Task: estimate the scalar-relativistic PBE0 result for an isolated pair of neutral Ge and Ba atoms (lowest electronic state found, spin-unrestricted) (remark: unlike r2SCAN's).
Answer: N↑ − N↓ at 0.45 Å separation 2

Q: What does a collision-limit estimate on CCSD(T)//PBE0-D3(BJ) give for the gas-phase reaction Sr(dmp)2 → Sr(dmp) + dmp (dmp: 3-dimethylaminopropyl) (remark: not checked against measurements)?
A: The upper-limit estimate of log10(k$_{∞}$ / s⁻¹) at T = 200 °C is -7.6, the upper-limit estimate of log10(k$_{∞}$ / s⁻¹) at T = 300 °C is -2.6 and the upper-limit estimate of log10(k$_{∞}$ / s⁻¹) at T = 400 °C is 0.9.

Q: What does DFT (r2SCAN) give for Rh (Fm-3m) (in hydrostatic tension) (remark: not checked against measurements; run without spin, though a magnetic state lies lower at the highest stress; approximate; only a few wavevectors were tested)?
A: The soft-phonon-limited theoretical strength (true stress) is 36.3 GPa and the mean linear strain ε$_{eng}$ at first instability is 8.8 %.

Task: estimate the rev-vdW-DF2 result for an ordered monolayer of the sulfonic acid C12H26O3S (R-SO3H → RSO3* + ½ H2, R = dodecyl) on unmodified cobalt (0001) (3.17 molecules per nm², 1 per cell) (remark: this kind of calculation missed its lab check).
Answer: molecular layer thickness, taken as the vertical distance from the uncoated surface's top atom to the layer's top atom, H not counted 12.2 Å

Q: What does DFT (LDA) give for perovskite-structured LaAlO$_{3}$ ((001) film at -1% biaxial strain, space group I4/mcm, pseudocubic axes a ≤ b) (remark: not checked against measurements)?
A: The cell parameter a is 3.711 Å, the length of lattice vector b is 3.711 Å, the lattice parameter c is 3.788 Å, the V/Z is 52.16 Å3 and the average cation–anion–cation bond angle between linked octahedra is 171.1 °.

Q: What does r2SCAN+rVV10 give for 4H-type SrSnO$_{3}$ (stress-free, space group P31c) (remark: not checked against measurements; the 4H hexagonal cell's phonons weren't tested)?
A: The shortest unit-cell edge is 5.791 Å, the intermediate unit-cell length is 5.791 Å, the longest unit-cell edge is 9.922 Å, the V/Z is 72.05 Å3 and the max. displacement from ideal site is 0.82 Å.

Q: What does ωB97X-D3(BJ) give for the gas-phase reaction Si(CH3)3(OCH3) + Si(NH2)(OSiH3)3 → Si(CH3)3(NH2) + Si(OCH3)(OSiH3)3 (second reactant: a molecular model of an amino group on oxide; surface modeled: silicon oxynitride)?
A: The entropy change of the reaction at 298 K and 1 bar is 4.6 J/(mol K) and the ΔZPVE from reactants to products is -0.3 kJ mol⁻¹.

Q: What does LDA on r2SCAN+rVV10 geometries give for an unsupported orthorhombic SnO$_{2}$(001) film (α-PbO$_{2}$ type, Pbcn, 7 cation layers) (indexed on a 4.7 × 5.7 × 5.2 Å cell, bare) (remark: not checked against measurements)?
A: The surface energy (mean of both faces) is 1.81 J m-2, the excess energy over the rutile-type (P42/mnm) bulk crystal is 473.0 meV per cation, the bulk transformation energy from rutile (P42/mnm) to the polymorph from which the slab was cut is 36.8 meV per cation and the absolute vacuum-level difference between the two surfaces is 0.00 eV.

Q: What does PBEsol on r2SCAN+rVV10 geometries give for a MgO/BeO superlattice (rock salt, (001) orientation) (2 and 2 cation planes in turn, stress-free, space group P4/nmm, pseudocubic axes a ≤ b) (remark: this method missed its lab check; the rock-salt cell is probably only metastable; the structure is a saddle, not a minimum)?
A: The electronic contribution to the permittivity along a is 3.54, the ε$_{∞}$ (E ∥ b) is 3.54 and the high-frequency dielectric constant along c is 3.35.

Task: estimate the DFT-PBEsol result for interstitial aluminum diffusion in ferroelectric orthorhombic hafnium oxide (path: the lowest for long-range travel along one line, charge +1) (remark: not checked against measurements).
Answer: migration energy ΔE$_{m}$ 2.10 eV, ΔV$_{m}$ (> 0 if the migration barrier rises under compression) 1.9 Å3, strain derivative of the migration barrier for biaxial strain in the (001) plane (tensile positive) -62 meV/% and strain sensitivity of the diffusion (migration) barrier, ∂E$_{m}$/∂ε, uniaxial stress along [100], tension positive -23 meV/%

Q: What does HSE06 on r2SCAN+rVV10 geometries give for wurtzite AlN with 12.5% Mg and 12.5% Sn on the cation sublattice (stress-free, one quasi-random Al36Mg6Sn6N48 cell, uniform polarization reversal through the layered hexagonal structure)?
A: The calculated band gap E$_{g}$ (at the transition state) is 2.99 eV.

Task: estimate the DFT (r2SCAN) result for the Σ3 (112)[1-10] symmetric tilt grain boundary (coherent twin) in bcc Ta.
Answer: shortest tantalum-tantalum distance 2.81 Å

Q: What does HSE06-D3//r2SCAN+rVV10 give for HNEt2 adsorbed on amorphous Al2O3 with 7.2 OH per nm² (coverage 0.90 per nm², intact) (remark: not checked against measurements; one small patch, and a learned potential made the glass; the surface is metastable, as it has a lower form)?
A: The E$_{ad}$ (negative values indicate attraction to the surface) is -1.41 eV.

Task: estimate the r2SCAN + transition-state theory result for H_i in a-In-Ga-Zn-O (In:Ga:Zn = 2:1:1) (171-atom sample no. 4) (remark: a learned potential made the glass; the activation energy is too high, to judge by measurements).
Answer: Arrhenius E$_{a}$ of defect diffusivity D, charge +1, 100–400 °C 1.03 eV and log10 of the frequency factor D$_{0}$ for diffusion in cm²/s, charge +1, 100–400 °C -2.6

Task: estimate the LAK on r2SCAN geometries result for a Ga atom (bonded to 5 O; 2.83 Å from the defect) at interstitial H (charge -1; as a hydroxyl; nearest metals Ga at 2.6 Å, Ga at 2.6 Å, Ga at 2.7 Å, Ga at 2.8 Å and Ga at 2.8 Å) in In-Ga-O in the amorphous phase (In:Ga at. ratio 1:5) (remark: such values missed their lab check; a learned potential made the glass; metals trap two of the electrons, and in HSE06 such forms are almost never as stable as charge +1; includes a lasting rearrangement of the glass).
Answer: ⁷¹Ga quadrupole coupling C_Q (eQV_zz/h) 9.8 MHz

Q: What does transition-state theory on r2SCAN+rVV10 give for bis(cyclopentadienyl)ruthenium adsorbed on TiN(111) surface with 1 ML of F at the lattice positions of the next N layer (0.93 nm² cell) (remark: not checked against measurements)?
A: The k$_{B}$ T² d ln k$_{des}$/dT for molecular desorption at 250 °C is 0.38 eV, the lg(A/s⁻¹) for desorption of the undissociated molecule, T = 250 °C is 16.0, the log10[k$_{des}$,mol (s⁻¹)] at 150 °C is 11.4, the log10[k$_{des}$,mol (s⁻¹)] at 250 °C is 12.3 and the log10[k$_{des}$,mol (s⁻¹)] at 350 °C is 12.9.